{"compound": "Ag2CaBa2S4", "space_group": "No. 12", "system": "temperature: 300 K", "method": "r2SCAN+rVV10", "κ_L ∥ a (within one 100 nm grain) [W/mK]": 0.73, "lattice thermal conductivity along the b axis within a single 100 nm grain [W/mK]": 1.2, "κ_L along c in a single 100 nm grain [W/mK]": 0.70}
{"compound": "MgCaSrAsP", "space_group": "No. 36", "method": "r2SCAN+rVV10 and r2SCAN", "k²_max (thickness-shear mode) [%]": 9.5, "maximum e_31,f [C/m²]": 0.91, "maximum harvesting FOM (e_31,f)²/(ε_0ε_r) [GPa]": 5.8}
{"compound": "Ag3SeO3F3", "space_group": "No. 146", "system": "holes", "method": "r2SCAN with spin–orbit coupling", "remark": "The undoped crystal's own electrons and holes change the coefficient by 10 μV/K or more up to 10²¹ per cm³ at 300 K, up to 10²¹ at 600 K and up to 10²¹ at 900 K, and the second set's often at heavier doping and lower temperature too. Those values, of which some even have their sign reversed, hang on the overlap, and on giving electrons and holes the same relaxation time. r2SCAN can close a real gap. HSE06 gives these bands a gap of 0.95 eV; The holes are so heavy that they may hop rather than move in bands, which the calculation assumes", "(PF/τ)_max (300 K) [×10¹⁰ W/(m K² s)]": 5.9, "(PF/τ)_max (600 K) [×10¹⁰ W/(m K² s)]": 0.42}
{"compound": "RhGa3", "space_group": "Cmcm", "method": "r2SCAN meta-GGA", "plasma frequency along the a axis [eV]": 3.8, "plasma energy ħω_p in the b direction [eV]": 4.7, "plasma frequency ω_p along c [eV]": 4.8}
{"compound": "AgCNH2S2", "space_group": "No. 122", "system": "electrons", "method": "HSE06 with spin–orbit coupling", "thermoelectric power at 300 K and a carrier density of 1e+18 cm⁻³ [μV/K]": -508, "thermoelectric power at 300 K and a carrier density of 1e+19 cm⁻³ [μV/K]": -312, "thermoelectric power at 300 K and a carrier density of 1e+20 cm⁻³ [μV/K]": -136, "thermoelectric power at 300 K and a carrier density of 1e+21 cm⁻³ [μV/K]": -31}
{"compound": "Ca2(O2)Br3", "space_group": "C2/m", "method": "r2SCAN+rVV10", "phonon cut-off frequency ν_max [1/cm]": 1161, "mean vibrational frequency [1/cm]": 200, "θ_D (from mean phonon frequency) [K]": 384, "widest gap in the phonon density of states [1/cm]": 733, "zero-point vibrational energy [meV atom⁻¹]": 37.2, "c_V(298 K) [J/g·K]": 0.448}
{"compound": "Al2MgSi6O16", "space_group": "No. 1", "system": "holes", "method": "r2SCAN with spin–orbit coupling", "remark": "The holes are so heavy that they may hop rather than move in bands, which the calculation assumes", "thermoelectric power at 600 K and a carrier density of 1e+18 cm⁻³ [μV/K]": 778, "thermoelectric power at 600 K and a carrier density of 1e+19 cm⁻³ [μV/K]": 579, "thermoelectric power at 600 K and a carrier density of 1e+20 cm⁻³ [μV/K]": 381, "thermoelectric power at 600 K and a carrier density of 1e+21 cm⁻³ [μV/K]": 184}
{"compound": "USr6O8", "space_group": "No. 225", "method": "r2SCAN+U", "averaged Sr self-IFC [N/m]": 117, "averaged U self-IFC [N/m]": 370, "averaged O self-IFC [N/m]": 101}